First-principles data

DFT-PBEsol run on hexagonal titanium monoaluminide in P-6m2, no. 187, (11-20) slab, d_slab = 5.7 Å finished: average DOS within approximately ±0.2 eV of the Fermi level = 0.702 states/eV per atom
DFT-PBEsol run on hexagonal TaVC2 in P-6, no. 174 finished: formation energy from the elements = -0.03 eV/atom